First-principles data

tetragonal Ta2Pd3Ag [P4mm] by HSE06 hybrid DFT -> near-Fermi-level density of states (DOS, window half-width ≈ 0.2 eV) 0.475 states/eV per atom
InB4AsSb4 [R3m] by r2SCAN meta-GGA -> near-Fermi-level density of states (DOS, window half-width ≈ 0.2 eV) 0.208 states/eV per atom
RuPt3 [I4/mmm] by DFT (PBEsol) -> near-Fermi-level density of states (DOS, window half-width ≈ 0.2 eV) 1.315 states/eV per atom, average vF 3.665 10⁵ m/s, isotropically averaged Drude plasma energy 6.405 eV, Drude ħω_p (ab-plane component) 7.031 eV, c-axis Drude plasma frequency 4.920 eV, product of resistivity and electron mean free path, averaged over directions 5.744 10⁻¹⁶ Ω m²
tetragonal YFe2GeSi [I4mm], (001) plane strained biaxially by +1.5%, remaining dimensions unchanged by mBEEF (remark: doubtful: it relaxed to a cell whose proportions differ from the given one's by over 8%) -> near-Fermi-level density of states (DOS, window half-width ≈ 0.2 eV) 0.305 states/eV per atom, spin polarization near the Fermi level 4.39 %, largest atomic spin magnetic moment 2.650 μB, strain energy per atom 5.997 meV per atom, mean biaxial stress (tension positive) 4.039 GPa
La3ZnIn2 [P4/mmm] by MS-B86bl -> near-Fermi-level density of states (DOS, window half-width ≈ 0.2 eV) 0.847 states/eV per atom
AlCoRhNi [Pmmm] by r2SCAN meta-GGA -> near-Fermi-level density of states (DOS, window half-width ≈ 0.2 eV) 0.632 states/eV per atom, average vF 3.629 10⁵ m/s, spin polarization near the Fermi level -58.46 %, largest atomic spin magnetic moment 2.006 μB
rock-salt gallium monotelluride [Fm-3m], (001) biaxial strain, ε = +2.25% by r2SCAN meta-GGA -> near-Fermi-level density of states (DOS, window half-width ≈ 0.2 eV) 0.432 states/eV per atom, average vF 10.27 10⁵ m/s, strain energy per atom 6.544 meV per atom, mean biaxial stress (tension positive) 1.925 GPa
orthorhombic Sn7C [Pmm2], +1.5% axial strain along [001] at fixed cross-section by r2SCAN meta-GGA -> near-Fermi-level density of states (DOS, window half-width ≈ 0.2 eV) 0.158 states/eV per atom, strain energy per atom 1.610 meV per atom, uniaxial tensile stress (negative in compression) 1.129 GPa
Na2Ag2Al [Immm] by HSE12s -> near-Fermi-level density of states (DOS, window half-width ≈ 0.2 eV) 0.356 states/eV per atom
Hf2TiN2 [R-3m], +2.25% shear strain between [0001] and [1-100] by r²SCAN+SOC (remark: doubtful: the average over energy may be far from the value at the Fermi level itself, and can even change the other way) -> near-Fermi-level density of states (DOS, window half-width ≈ 0.2 eV) 0.397 states/eV per atom
MoPt2-type VPt2, (010) biaxial strain, ε = -1.5% by r2SCAN meta-GGA -> near-Fermi-level density of states (DOS, window half-width ≈ 0.2 eV) 0.623 states/eV per atom, average vF 5.188 10⁵ m/s, strain energy per atom 7.053 meV per atom, mean biaxial stress (tension positive) -5.321 GPa
Ti2PtIrCu2Al2 [P-4m2] by SCAN (remark: doubtful: the average over energy may be far from the value at the Fermi level itself, and can even change the other way) -> near-Fermi-level density of states (DOS, window half-width ≈ 0.2 eV) 0.583 states/eV per atom
monoclinic Ta4NbW [C2/m], (010) plane strained biaxially by +1.6%, remaining dimensions unchanged by DFT (PBEsol) -> near-Fermi-level density of states (DOS, window half-width ≈ 0.2 eV) 1.177 states/eV per atom, strain energy per atom 12.74 meV per atom, mean biaxial stress (tension positive) 7.130 GPa
TiSiCSn [R3m] by HSE06 hybrid DFT -> near-Fermi-level density of states (DOS, window half-width ≈ 0.2 eV) 0.462 states/eV per atom, spin polarization near the Fermi level 50.59 %, largest atomic spin magnetic moment 1.356 μB
trigonal HfV2C2N [P3m1] by HSE06 hybrid DFT -> near-Fermi-level density of states (DOS, window half-width ≈ 0.2 eV) 0.230 states/eV per atom
LaCuGa2Al [I-4m2] by r2SCAN meta-GGA -> near-Fermi-level density of states (DOS, window half-width ≈ 0.2 eV) 0.257 states/eV per atom, isotropically averaged Drude plasma energy 4.290 eV, Drude ħω_p (ab-plane component) 4.617 eV, c-axis Drude plasma frequency 3.546 eV, product of resistivity and electron mean free path, averaged over directions 19.99 10⁻¹⁶ Ω m², (ρλ)_ab 18.52 10⁻¹⁶ Ω m²